At the optB86b-vdW level, a 5-layer stack of WSe2 in AbA BcB CbC AcA CaC stacking (site letters run upward through the stack, cations lowercase and anions uppercase) (remark: not checked against measurements) shows a valence band maximum relative to the vacuum above of -5.017 eV and a conduction band minimum relative to the vacuum above of -3.954 eV.
According to rev-vdW-DF2, a bilayer of α-In2Se3-type In2S3 (fourfold side up) on α-In2Se3-type In2S3 (fourfold side down) in AbBcA BcAaB stacking (sites lettered from the bottom, anions in capitals) (remark: not checked against measurements) has a valence band maximum relative to the vacuum above of -5.615 eV and a conduction band minimum relative to the vacuum above of -4.753 eV.
According to DFT-LDA, an NbOI2-type monolayer of NbOI2 (relaxed from a polar start) (remark: not checked against measurements; it has no polar well) has a valence band maximum relative to the vacuum above of -5.396 eV and a conduction band minimum relative to the vacuum above of -4.793 eV.
According to HSE06 on r2SCAN+rVV10 geometries, monolayer NbOCl₂ in the NbOI₂ structure (at -2% strain along the halogen-bridged axis with the other axis held, relaxed from a polar start) (remark: not checked against measurements) has a valence band maximum relative to the vacuum above (at S) of -6.728 eV and a conduction band minimum relative to the vacuum above (at Y) of -4.892 eV.
At the DFT-LDA level, a 5-layer stack of WS2 in AbA CaC BcB CbC BaB stacking (site letters run upward through the stack, cations lowercase and anions uppercase) (remark: not checked against measurements) shows a valence band maximum relative to the vacuum above of -5.314 eV and a conduction band minimum relative to the vacuum above of -4.386 eV.
According to HSE06 on r2SCAN+rVV10 geometries, 1L H-MoSTe (Te-Mo-S, Te side down) on 1L WSe₂ in the AbA BaB configuration (site letters run upward, cations lowercase and anions uppercase, layers constrained to equal in-plane lattice constants) (remark: not checked against measurements) has a valence band maximum relative to the vacuum above (at Γ) of -6.370 eV, a share of the valence band maximum on layer 1 from the bottom of 2 %, a share of the valence band maximum on layer 2 from the bottom of 98 %, a conduction band minimum relative to the vacuum above (at K) of -5.127 eV, a share of the conduction band minimum on layer 1 from the bottom of 100 % and a share of the conduction band minimum on layer 2 from the bottom of 0.00 %.
According to optB86b-vdW, a 4-layer stack of H-MoTe2 in AbA BaB AcA CaC stacking (site letters run upward through the stack, cations lowercase and anions uppercase) (remark: not checked against measurements) has a valence band maximum relative to the vacuum above of -4.975 eV and a conduction band minimum relative to the vacuum above of -4.150 eV.
According to optB86b-vdW, an antiparallel bilayer of boron phosphide on WS2 in AbA Ba stacking (site letters run upward, cations lowercase and anions uppercase, layers constrained to equal in-plane lattice constants) (remark: not checked against measurements) has a valence band maximum relative to the vacuum above of -5.275 eV and a conduction band minimum relative to the vacuum above of -4.329 eV.
According to rev-vdW-DF2 with spin-orbit coupling, a parallel-aligned SnSe₂ homobilayer with AbC/AbC registry (site letters run upward through the stack, cations lowercase and anions uppercase) (remark: not checked against measurements) has a valence band maximum relative to the vacuum above (at Γ) of -6.053 eV, a share of the valence band maximum on layer 1 from the bottom of 50 %, a share of the valence band maximum on layer 2 from the bottom of 50 %, a conduction band minimum relative to the vacuum above (at M) of -5.540 eV, a share of the conduction band minimum on layer 1 from the bottom of 50 % and a share of the conduction band minimum on layer 2 from the bottom of 50 %.
At the DFT-LDA level, a 4-layer stack of MoSe2 in AbA BcB CaC BcB stacking (sites lettered from the bottom, anions in capitals) (remark: not checked against measurements) shows a valence band maximum relative to the vacuum above of -5.158 eV and a conduction band minimum relative to the vacuum above of -4.313 eV.
According to DFT-LDA, a MoSSe/MoSe₂ heterobilayer with AbA CaC stacking (MoSSe on top, S-Mo-Se from bottom to top) (site letters run upward, cations lowercase and anions uppercase, layers constrained to equal in-plane lattice constants) (remark: not checked against measurements) has a valence band maximum relative to the vacuum above of -4.728 eV and a conduction band minimum relative to the vacuum above of -3.919 eV.
At the rev-vdW-DF2 level, an antiparallel two-layer stack with HfSe₂ below, PtSe₂ above and atomic planes ordered AbC BaC from the bottom up (site letters run upward, cations lowercase and anions uppercase, layers constrained to equal in-plane lattice constants) (remark: not checked against measurements) shows a valence band maximum relative to the vacuum above of -5.804 eV and a conduction band minimum relative to the vacuum above of -5.392 eV.
At the optB86b-vdW level, monolayer MoSSe (S-Mo-Se from bottom to top) on monolayer WSe₂ with AbA CbC stacking (site letters run upward, cations lowercase and anions uppercase, layers constrained to equal in-plane lattice constants) (remark: not checked against measurements) shows a valence band maximum relative to the vacuum above of -4.635 eV and a conduction band minimum relative to the vacuum above of -3.961 eV.
According to HSE06 on r2SCAN+rVV10 geometries, an antiparallel two-layer stack with ZrS₂ below, SnS₂ above and atomic planes ordered AbC AcB from the bottom up (site letters run upward, cations lowercase and anions uppercase, layers constrained to equal in-plane lattice constants) (remark: not checked against measurements) has a valence band maximum relative to the vacuum above (at Γ) of -7.089 eV, a share of the valence band maximum on layer 1 from the bottom of 99 %, a share of the valence band maximum on layer 2 from the bottom of 1 %, a conduction band minimum relative to the vacuum above (at M) of -5.103 eV, a share of the conduction band minimum on layer 1 from the bottom of 99 % and a share of the conduction band minimum on layer 2 from the bottom of 1 %.
According to rev-vdW-DF2 with spin-orbit coupling, a stack of α-In2Se3 (fourfold side down), α-In2Se3 (fourfold side down) and α-In2Se3 (fourfold side up) (bottom to top) in AbBcA CbBaC AcBbA stacking (sites lettered from the bottom, anions in capitals) (remark: not checked against measurements; rough, as the gap is nearly or fully closed) has a valence band maximum relative to the vacuum above (at 0.35 of the way from Γ to M) of -5.199 eV, a share of the valence band maximum on layer 1 from the bottom of 0.00 %, a share of the valence band maximum on layer 2 from the bottom of 71 %, a share of the valence band maximum on layer 3 from the bottom of 29 %, a conduction band minimum relative to the vacuum above (at 0.04 of the way from Γ to K) of -5.201 eV and a share of the conduction band minimum on layer 1 from the bottom of 4 %.
At the DFT-LDA level, bilayer PtSe₂ stacked AbC AcB with one layer rotated in plane by 180° (site letters run upward through the stack, cations lowercase and anions uppercase) (remark: not checked against measurements) shows a valence band maximum relative to the vacuum above of -5.098 eV and a conduction band minimum relative to the vacuum above of -4.706 eV.
According to DFT-LDA, a 0°-aligned PtSe₂-on-GaSe heterobilayer in the AbbA CaB registry (site letters run upward, cations lowercase and anions uppercase, layers constrained to equal in-plane lattice constants) (remark: not checked against measurements) has a valence band maximum relative to the vacuum above of -5.520 eV and a conduction band minimum relative to the vacuum above of -4.489 eV.
At the rev-vdW-DF2 with spin-orbit coupling level, bilayer SnS₂ stacked AbC AcB with one layer rotated in plane by 180° (vertical pressure Pz = 8 GPa, site labels in bottom-up order, uppercase anions) (remark: not checked against measurements) shows a valence band maximum relative to the vacuum above (at 0.38 of the way from Γ to K) of -6.469 eV, a share of the valence band maximum on layer 1 from the bottom of 52 %, a share of the valence band maximum on layer 2 from the bottom of 48 %, a conduction band minimum relative to the vacuum above (at M) of -5.447 eV, a share of the conduction band minimum on layer 1 from the bottom of 24 % and a share of the conduction band minimum on layer 2 from the bottom of 76 %.
According to r2SCAN+rVV10, a bilayer of α-In2Se3-type Ga2S3 (fourfold side down) on α-In2Se3-type Ga2S3 (fourfold side up) in AcBbA BaAcB stacking (site letters run upward through the stack, cations lowercase and anions uppercase) (remark: not checked against measurements) has a valence band maximum relative to the vacuum above (at 0.31 of the way from Γ to M) of -7.159 eV, a share of the valence band maximum on layer 1 from the bottom of 50 %, a share of the valence band maximum on layer 2 from the bottom of 50 %, a conduction band minimum relative to the vacuum above (at 0.92 of the way from Γ to M) of -5.075 eV, a share of the conduction band minimum on layer 1 from the bottom of 50 % and a share of the conduction band minimum on layer 2 from the bottom of 50 %.
At the rev-vdW-DF2 level, a stack of MoS2, WS2 and WS2 (bottom to top) in AbA BcB CbC stacking (site letters run upward, cations lowercase and anions uppercase, layers constrained to equal in-plane lattice constants) (remark: not checked against measurements) shows a valence band maximum relative to the vacuum above of -5.464 eV and a conduction band minimum relative to the vacuum above of -4.457 eV.
According to r2SCAN+rVV10, a 4-layer MoS₂ structure ordered AbA, BaB, AbA, BaB from bottom to top (site letters run upward through the stack, cations lowercase and anions uppercase) (remark: not checked against measurements) has a valence band maximum relative to the vacuum above (at Γ) of -5.558 eV, a share of the valence band maximum on layer 1 from the bottom of 10 %, a share of the valence band maximum on layer 2 from the bottom of 40 %, a share of the valence band maximum on layer 3 from the bottom of 40 %, a share of the valence band maximum on layer 4 from the bottom of 10 % and a conduction band minimum relative to the vacuum above (at 0.53 of the way from Γ to K) of -4.407 eV.
At the rev-vdW-DF2 level, a parallel bilayer of InSe in AbbA BccB stacking (under a vertical pressure of 1 GPa, sites lettered from the bottom, anions in capitals) (remark: not checked against measurements) shows a valence band maximum relative to the vacuum above of -5.781 eV and a conduction band minimum relative to the vacuum above of -4.894 eV.
At the HSE06 on r2SCAN+rVV10 geometries level, the WSe₂ monolayer supported on a polar α-In₂Se₃-like Ga₂Se₃ monolayer (30°-twisted 2×2-on-√3×√3 heterostructure, misfit strain in the polar layer, its octahedral side in contact, its dipole directed away from WSe₂) (remark: not checked against measurements) shows a valence band maximum relative to the vacuum above (at K in the supercell's folded zone) of -5.491 eV, a share of the valence band maximum on layer 1 from the bottom of 0.00 %, a share of the valence band maximum on layer 2 from the bottom of 100 %, a conduction band minimum relative to the vacuum above (at Γ in the supercell's folded zone) of -4.789 eV, a share of the conduction band minimum on layer 1 from the bottom of 96 % and a share of the conduction band minimum on layer 2 from the bottom of 4 %.
At the optB86b-vdW level, monolayer WSe₂ on bilayer MoSe₂ with the bottom-to-top stacking sequence AbA BaB AcA (site letters run upward, cations lowercase and anions uppercase, layers constrained to equal in-plane lattice constants) (remark: not checked against measurements) shows a valence band maximum relative to the vacuum above of -5.213 eV and a conduction band minimum relative to the vacuum above of -4.181 eV.
At the HSE06 on r2SCAN+rVV10 geometries level, bilayer PtS₂ stacked AbC AcB with one layer rotated in plane by 180° (vertical pressure Pz = 4 GPa, site labels in bottom-up order, uppercase anions) (remark: not checked against measurements) shows a valence band maximum relative to the vacuum above (at 0.23 of the way from Γ to K) of -6.105 eV, a share of the valence band maximum on layer 1 from the bottom of 54 %, a share of the valence band maximum on layer 2 from the bottom of 46 %, a conduction band minimum relative to the vacuum above (at 0.50 of the way from Γ to M) of -4.452 eV, a share of the conduction band minimum on layer 1 from the bottom of 40 % and a share of the conduction band minimum on layer 2 from the bottom of 60 %.
At the rev-vdW-DF2 level, a MoS₂ monolayer on a polar CuInP₂S₆ monolayer (2×2 on 1×1, polar layer lattice-matched by strain and polarized toward MoS₂, contact on its copper side) (remark: not checked against measurements) shows a valence band maximum relative to the vacuum above of -6.168 eV and a conduction band minimum relative to the vacuum above of -4.859 eV.
According to HSE06 on r2SCAN+rVV10 geometries, bilayer HfS₂ stacked AbC AcB with one layer rotated in plane by 180° (vertical pressure Pz = 8 GPa, site labels in bottom-up order, uppercase anions) (remark: not checked against measurements) has a valence band maximum relative to the vacuum above (at 0.21 of the way from Γ to K) of -6.884 eV, a share of the valence band maximum on layer 1 from the bottom of 49 %, a share of the valence band maximum on layer 2 from the bottom of 51 %, a conduction band minimum relative to the vacuum above (at M) of -4.950 eV, a share of the conduction band minimum on layer 1 from the bottom of 59 % and a share of the conduction band minimum on layer 2 from the bottom of 41 %.
At the HSE06 on r2SCAN+rVV10 geometries level, a monolayer of HfSe₂ stacked on an identically oriented ZrSe₂ monolayer in the AbC BcA arrangement (site letters run upward, cations lowercase and anions uppercase, layers constrained to equal in-plane lattice constants) (remark: not checked against measurements) shows a valence band maximum relative to the vacuum above (at Γ) of -6.097 eV, a share of the valence band maximum on layer 1 from the bottom of 72 %, a share of the valence band maximum on layer 2 from the bottom of 28 %, a conduction band minimum relative to the vacuum above (at M) of -5.045 eV, a share of the conduction band minimum on layer 1 from the bottom of 84 % and a share of the conduction band minimum on layer 2 from the bottom of 16 %.
At the HSE06 on r2SCAN+rVV10 geometries level, monolayer GeS in the SnS structure (under -4% biaxial strain, relaxed from a polar initial structure) (remark: not checked against measurements) shows a valence band maximum relative to the vacuum above (at 0.78 of the way from Γ to X) of -5.301 eV and a conduction band minimum relative to the vacuum above (at Γ) of -3.379 eV.
According to DFT-LDA, a 4-layer stack of WSi2N4 in AbBcBbA BcCaCcB CaAbAaC AbBcBbA stacking (sites lettered from the bottom, anions in capitals) (remark: not checked against measurements) has a valence band maximum relative to the vacuum above of -4.912 eV and a conduction band minimum relative to the vacuum above of -3.278 eV.
At the HSE06 on r2SCAN+rVV10 geometries level, monolayer MoS2 on a polar monolayer of CuInP2Se6 (2×2 on 1×1 cells, the polar layer strained to fit, the polar layer's dipole towards MoS2, which lies on its side with the Cu) (remark: not checked against measurements) shows a valence band maximum relative to the vacuum above (at Γ in the supercell's folded zone) of -6.009 eV, a share of the valence band maximum on layer 1 from the bottom of 100 %, a share of the valence band maximum on layer 2 from the bottom of 0.00 %, a conduction band minimum relative to the vacuum above (at K in the supercell's folded zone) of -4.213 eV, a share of the conduction band minimum on layer 1 from the bottom of 0.00 % and a share of the conduction band minimum on layer 2 from the bottom of 100 %.
According to optB86b-vdW, a 4-layer stack of BN in Ab Ca Ac Cb stacking (sites lettered from the bottom, anions in capitals) (remark: not checked against measurements) has a valence band maximum relative to the vacuum above of -5.884 eV and a conduction band minimum relative to the vacuum above of -1.562 eV.